First-principles data

Calculations on a (101̄1)-oriented AlC₃LaN₆ surface (space group #161) with r²SCAN yield a surface energy per unit area of 0.55 J/m².
With r²SCAN, we obtain for a (331)-oriented SnTi₃ surface (space group #225) a surface energy per unit area of 1.71 J/m².
Calculations on a (110)-oriented InMg₄O₄₈P₁₆V₃ surface (space group #2) with r2SCAN+U (remark: may be polar) yield a surface energy per unit area of 0.61 J/m².
Calculations on the (10-1) surface of Tl4SiCS6 (space group P-1) with r2SCAN+rVV10 yield a surface energy per unit area of 0.25 J/m².
With r²SCAN, we obtain for a (111)-oriented GaGePt surface (space group #216) a surface energy per unit area of 0.87 J/m².
Calculations on the (100) surface of BiAuCl4 (space group P4122) with r²SCAN yield a surface energy per unit area of 0.08 J/m².
Calculations on a (0001)-oriented S₆Ta₃Ti surface (space group #193) with r2SCAN+rVV10 yield a surface energy per unit area of 1.15 J/m².
Calculations on a (100)-oriented IrPoSi surface (space group #14) with r²SCAN yield a surface energy per unit area of 0.68 J/m².
Calculations on a (101)-oriented Ca₂N₃Ta surface (space group #15) with r²SCAN yield a surface energy per unit area of 1.21 J/m².
With r2SCAN+rVV10, we obtain for a (101̄7)-oriented Al₃C surface (space group #166) a surface energy per unit area of 1.51 J/m².
With r2SCAN+rVV10, we obtain for a (010)-oriented InN₄NbZn₂ surface (space group #31) a surface energy per unit area of 1.12 J/m².
With r²SCAN, we obtain for a (102)-oriented AcN₃W surface (space group #99) a surface energy per unit area of 1.49 J/m².